When the Ga–C complex (Ga_Al–C_Al) in alpha-aluminium oxide (charge +3, C1 symmetry) is calculated with r²SCAN, the mean C–O distance (defect C to 3 O neighbours) is 1.297 Å and the net integrated spin magnetization is 2 μB.